First-principles data

compound & symmetry & system & functional & remark & result & observed \\
\hline
tetragonal LiTiWO$_4$ & #91 & - & r2SCANh & - & ΔH$_f$ -2.48 eV/atom & - \\
hexagonal Cr2MoCN2 & P6_3mc & - & r2SCAN meta-GGA & - & magnetic moment per atom 0.00 μ_B/atom & - \\
rhombohedral SrZn$_2$Al$_2$Ge$_2$ & #166 & - & r2SCAN meta-GGA & - & magnetic moment per atom 0.00 μ_B/atom & - \\
monoclinic ZnSc$_8$Hf$_6$N$_{15}$ & #12 & - & r2SCAN meta-GGA & - & optical transmission window width above the lowest-energy plasmon 0.79 eV; energy width of the hyperbolic regime 0.00 eV; C* 55; color coordinate L* 37; a* (redness/greenness) 52; yellowness (b*) -17 & - \\
tetragonal HfWCo$_2$Si$_2$ & #115 & - & r2SCAN meta-GGA & - & ΔH$_f$ -0.50 eV/atom & - \\
tetragonal NbVN & #129 & spin-orbit: if heavy & r2SCAN meta-GGA & - & electrical resistivity due to phonon scattering at room temperature in the direction of highest conductivity (r²SCAN plus any spin-orbit coupling correction) 14.79 uOhm cm; ρ$_{max}$/ρ$_{min}$ over directions (r2SCAN, SOC-corrected where applicable) 3.25; r2SCAN Ziman electron-phonon resistivity at 77 K, SOC-corrected where applicable 1.81 uOhm cm; relative increase in electron-phonon resistivity with temperature at room temperature in r²SCAN (spin-orbit correction included, if any) 0.413 % per K; Drude momentum relaxation time of electrons at room temperature in r2SCAN, with any spin-orbit coupling correction included 8.8 fs; plasma energy ħω_p calculated with r2SCAN, including any SOC shift 5.39 eV & - \\
tetragonal CuAuAl$_2$Te$_4$ & #82 & temperature: 300 & r2SCAN+rVV10 & - & phonon thermal conductivity κ$_{ph}$ in the direction where it is highest, from the Boltzmann equation with r2SCAN at room temperature 1.45 W/m-K; average lattice thermal conductivity κ$_L$ at room temperature without isotope scattering (Boltzmann transport equation, r2SCAN) 1.36 W/m-K; relative weight of four-phonon processes in the scattering of heat-conducting phonons at room temperature (r2SCAN Boltzmann transport) 29.8 %; phonon mean free path at which the normalized cumulative κ$_L$ reaches 0.5 (BTE with r2SCAN, T = 300 K) 29.3 nm; lattice thermal conductivity κ$_a$ at room temperature from r2SCAN BTE calculations 1.45 W/m-K; lattice thermal conductivity along the b axis at room temperature (BTE, r2SCAN) 1.45 W/m-K & - \\
tetragonal Cu$_4$CdZnO$_8$ & #119 & - & r2SCAN meta-GGA & - & computed E$_g$ 0.75 eV & - \\
tetragonal Cd$_3$SeS$_2$ & #139 & - & r2SCAN+rVV10 & - & mean atomic volume 20.9 Å^3/atom & - \\
CaBi3O7 & Pnma & - & r2SCAN meta-GGA & - & density ρ 7.60 g/cm³; decomposition energy ΔE$_d$ (compound minus competing phases) 112 meV atom⁻¹; cohesive energy 4.04 eV/atom; electronic DOS g(E$_F$) 0.26 per eV per atom & - \\
trigonal NaSbTeO$_6$ & #149 & - & r2SCAN+rVV10 & - & ΔH$_f$ -1.52 eV/atom & - \\
Zr3Ni2AlN & Fd-3m & - & r2SCAN meta-GGA & - & mean atomic volume 14.9 Å^3/atom & - \\
monoclinic NiCrO$_2$ & #11 & - & r2SCAN meta-GGA & - & shear modulus G 67 GPa; Young's modulus 178 GPa & - \\
trigonal Ni$_2$Be$_2$Si(01-11) slab & #156 & no spin & r2SCAN meta-GGA & - & E$_{surf}$ 2.08 J m⁻² & - \\
tetragonal Zn$_2$TeSe & #115 & temperature: 300 & r2SCAN+rVV10 & - & phonon thermal conductivity κ$_{ph}$ in the direction where it is highest, from the Boltzmann equation with r2SCAN at room temperature 13.47 W/m-K; average lattice thermal conductivity κ$_L$ at room temperature without isotope scattering (Boltzmann transport equation, r2SCAN) 13.69 W/m-K; relative weight of four-phonon processes in the scattering of heat-conducting phonons at room temperature (r2SCAN Boltzmann transport) 17.3 %; phonon mean free path at which the normalized cumulative κ$_L$ reaches 0.5 (BTE with r2SCAN, T = 300 K) 144.5 nm; lattice thermal conductivity κ$_a$ at room temperature from r2SCAN BTE calculations 13.47 W/m-K; lattice thermal conductivity along the b axis at room temperature (BTE, r2SCAN) 13.47 W/m-K & - \\
cubic MgCu$_2$Sn & #225 & - & r2SCAN meta-GGA & - & magnetic moment per atom 0.00 μ_B/atom & - \\
orthorhombic CaHgTi$_2$O$_6$ & #63 & - & r2SCANh & - & computed E$_g$ 3.33 eV & - \\
Ca3Ag4I10 & C2/m & - & r2SCAN meta-GGA & - & computed E$_g$ 2.97 eV & - \\
trigonal AgTe$_2$ & #164 & - & optB86b-vdW & - & mean atomic volume 26.5 Å^3/atom & - \\
double perovskite tricalcium tungstate & - & - & r2SCAN+U & - & bulk modulus B$_0$ 132 GPa & - \\
Pb3InTe4 & Fm-3m & - & r2SCAN+rVV10 & - & ΔH$_f$ -0.44 eV/atom & - \\
rhombohedral NaErO$_2$(10-14) slab & #166 & - & r2SCAN meta-GGA & - & E$_{surf}$ 0.88 J m⁻² & - \\
monoclinic Sb$_3$AsO$_6$(30-1) slab & #4 & - & r2SCAN+rVV10 & - & E$_{surf}$ 0.63 J m⁻² & - \\
As2O5 & P41212 & - & HSE06 hybrid DFT & - & ΔH$_f$ -1.12 eV/atom & As2O5 (P212121): formation enthalpy = -921 kJ/mol (298 K) \\
hexagonal TaNbB$_4$(10-12) slab & #191 & - & r2SCAN meta-GGA & - & E$_{surf}$ 1.74 J m⁻² & - \\
orthorhombic SnGeSeS & #26 & - & derived from AMSET without the carriers' screening of phonons (r2SCAN's bands fitted to HSE06's, with spin-orbit coupling), and from the phonons' Boltzmann equation (r2SCAN+rVV10) & - & dimensionless figure of merit at 900 K, optimised over electron concentration, with the phonon thermal conductivity scaled from 300 K 1.18 & - \\
cubic ScTaRu$_2$ & #225 & - & r2SCAN meta-GGA & - & shear modulus G 111 GPa; Young's modulus 286 GPa & - \\
tetragonal CsBa$_2$NiO$_4$ & #127 & - & r2SCAN+U & - & shear modulus G 33 GPa; Young's modulus 82 GPa & - \\
rhombohedral LiCu & #166 & spin-orbit: if heavy & r2SCAN meta-GGA & - & logarithmic moment ω$_{log}$ of the Eliashberg spectral function at the r2SCAN level, after any spin-orbit correction 13.6 meV; London magnetic penetration depth of the defect-free crystal (r2SCAN plus any SOC correction) 36 nm; r2SCAN superconducting coherence length in the clean limit, including any spin-orbit correction 2634 nm; λ⟨ω²⟩ (r2SCAN, with any SOC correction) 177 meV² & - \\
tetragonal Sc$_{15}$Ru$_{20}$In$_4$Ga & #87 & - & r2SCAN meta-GGA & the magnetic order is undecided & largest local moment 0.21 Bohr magnetons; saturation magnetic polarisation J$_s$ 0.06 T; modulus of the electron spin polarization P(E$_F$) 27 %; energy of the lowest non-ferromagnetic order relative to the ferromagnetic state 2 meV per magnetic atom & - \\
rhombohedral MoRe$_3$Si$_4$ & #146 & - & r2SCAN meta-GGA & - & magnetic moment per atom 0.00 μ_B/atom & - \\
tetragonal PbCuOSe & #129 & - & GGA-PBEsol & - & mean atomic volume 18.9 Å^3/atom & - \\